Task: estimate the r2SCAN+U result for Fe7Ti3O15 [Cc, #9].
Answer: minimum Ti–O interatomic distance 1.82 Å and minimum Fe–O interatomic distance 1.93 Å

Q: What does r2SCAN+U+rVV10 give for Cs3Cr2I9 [P63/mmc, #194]?
A: The hole effective mass in the ab plane is 1.5 m_0 and the effective hole mass along the crystallographic c axis is 2.7 m_0.